| Compound | Functional | Shortest interatomic distance across the interface [Å] | Interface dipole potential [eV] |
|---|---|---|---|
| hexagonal AlN (11-20) covered by cubic Nb3Sn (110) | r2SCAN+rVV10 | 2.00 | -0.08 |